According to HSE06, changed by as much as spin-orbit coupling changes PBE's, IrTe6Cl3 in R-3c (gap: HSE06, wavelength: 589, thickness: 500) has a computed fundamental gap including spin–orbit effects of 1.36 eV.
According to HSEsol, Na2ZnSiTe4 in I-42m has a computed fundamental gap including spin–orbit effects of 1.03 eV and an E_hull (compound itself excluded from the hull) of 22 meV/atom.
According to HSE06, changed by as much as spin-orbit coupling changes PBE's, Rb2AgIrCl6 in Fm-3m (gap: HSE06, wavelength: 589, thickness: 500) has a computed fundamental gap including spin–orbit effects of 2.10 eV.